| compound | space group | functional | remark | formation enthalpy [eV/atom] |
|---|---|---|---|---|
| Rh2Au | P-3m1 | RPA@PBEsol | doubtful: it includes the strain energy of another functional's geometry | 0.1 |
| monoclinic Cs2PbBr4 | #12 | vdW-DF3-opt2 | doubtful: it includes the strain energy of another functional's geometry | -1.7 |
| Au3Pd7 | C2/m | PET-OMAD-S (machine-learned potential) | - | -0.1 |
| orthorhombic Ca4AgTiN2 | #38 | MACE-MPA-0 (machine-learned potential) | - | -0.4 |